First-principles data

| Formula | Symmetry | Theory | Result | lab value |
|---|---|---|---|---|
| Li3O3Sb | No. 148 | r2SCAN | calculated density 3.19 g/cm^3; ΔE vs. competing phases 162 meV atom⁻¹; energy of cohesion 4.02 eV/atom | - |
| AlK5O4 | No. 23 | r2SCAN | calculated density 2.48 g/cm^3; energy of cohesion 3.77 eV/atom | - |
| Ca3N8P2Si2 | No. 81 | r2SCAN | calculated density 3.17 g/cm^3; ΔE vs. competing phases 12 meV atom⁻¹; energy of cohesion 5.31 eV/atom | - |
| lanthanum oxyselenide | No. 164 | r2SCAN | calculated density 6.20 g/cm^3; ΔE vs. competing phases -117 meV atom⁻¹; energy of cohesion 6.61 eV/atom | - |
| Al2Ir2Sr | No. 129 | r2SCAN | calculated density 9.22 g/cm^3; ΔE vs. competing phases 50 meV atom⁻¹; energy of cohesion 5.42 eV/atom; density of states at the Fermi energy 0.34 per eV per atom | - |
| AlCDyOs2 | No. 63 | r2SCAN | calculated density 12.28 g/cm^3; density of states at the Fermi energy 0.883 per eV per atom | - |
| Nd4OsRu3Si4 | No. 115 | r2SCAN | calculated density 7.93 g/cm^3; ΔE vs. competing phases 1 meV atom⁻¹; density of states at the Fermi energy 0.63 per eV per atom | - |
| As4BaO6Te | No. 191 | r2SCAN+rVV10 | calculated density 5.46 g/cm^3; ΔE vs. competing phases 5 meV atom⁻¹; energy of cohesion 4.38 eV/atom | - |
| Ag3S4Ta | No. 121 | r2SCAN+rVV10 | calculated density 6.12 g/cm^3; energy of cohesion 4.28 eV/atom | - |
| O36Sn13Zr5 | No. 2 | r2SCAN | calculated density 6.55 g/cm^3; ΔE vs. competing phases 38 meV atom⁻¹; energy of cohesion 5.56 eV/atom | - |
| ZnBeS2 | Pmc21 | r2SCAN | calculated density 3.41 g/cm^3; ΔE vs. competing phases 26 meV atom⁻¹; energy of cohesion 3.87 eV/atom | - |
| MgO | P63/mmc | r2SCAN | calculated density 3.58 g/cm^3; ΔE vs. competing phases 54 meV atom⁻¹; energy of cohesion 5.19 eV/atom | MgO (Fm-3m): density 3.58 g/cm³ (Irtran 5), cohesive energy 998 kJ/mol, or 5.17 eV per atom (heats of formation) |
| N5Ti4 | No. 12 | PBE | calculated density 4.62 g/cm^3; ΔE vs. competing phases 33 meV atom⁻¹; energy of cohesion 6.77 eV/atom; density of states at the Fermi energy 0.22 per eV per atom | - |
| L12 Ir3Zr | No. 221 | r2SCAN | calculated density 17.92 g/cm^3; ΔE vs. competing phases -129 meV atom⁻¹; energy of cohesion 7.57 eV/atom; density of states at the Fermi energy 0.63 per eV per atom | - |
| NiRhIr2 | I-4m2 | r2SCAN | calculated density 17.09 g/cm^3; ΔE vs. competing phases 17 meV atom⁻¹; energy of cohesion 6.09 eV/atom; density of states at the Fermi energy 1.09 per eV per atom | - |
| CsCl-type LaZn | - | PBE | calculated density 6.36 g/cm^3; ΔE vs. competing phases -30 meV atom⁻¹; energy of cohesion 2.99 eV/atom; density of states at the Fermi energy 1.07 per eV per atom | - |
| ZrAlSb | P4/nmm | r2SCAN | calculated density 6.01 g/cm^3; ΔE vs. competing phases 176 meV atom⁻¹; energy of cohesion 4.39 eV/atom; density of states at the Fermi energy 0.59 per eV per atom | - |
| Ca6RuPt2 | P-62m | r2SCAN | calculated density 5.33 g/cm^3; ΔE vs. competing phases 125 meV atom⁻¹; energy of cohesion 3.80 eV/atom; density of states at the Fermi energy 0.41 per eV per atom | - |
| BeBr4K2 | No. 11 | r2SCAN | calculated density 3.09 g/cm^3; ΔE vs. competing phases 8 meV atom⁻¹; energy of cohesion 3.21 eV/atom | - |
| In3Pt2 | No. 164 | r2SCAN | calculated density 12.13 g/cm^3; energy of cohesion 4.31 eV/atom; density of states at the Fermi energy 0.204 per eV per atom | - |
| NdRh2Sb2 | No. 129 | r2SCAN | calculated density 9.22 g/cm^3; density of states at the Fermi energy 0.48 per eV per atom | - |
| Cl3TlZn | No. 194 | r2SCAN+rVV10 | calculated density 5.20 g/cm^3; ΔE vs. competing phases 20 meV atom⁻¹; energy of cohesion 2.94 eV/atom | - |
| tetragonal strontium molybdate | - | r2SCAN | calculated density 4.69 g/cm^3; ΔE vs. competing phases -256 meV atom⁻¹; energy of cohesion 5.90 eV/atom | density 4.662 g/cm³ (scheelite) |
| KVO2(SeO3) | P21/c | r2SCAN | calculated density 2.83 g/cm^3; ΔE vs. competing phases 17 meV atom⁻¹; energy of cohesion 4.65 eV/atom | - |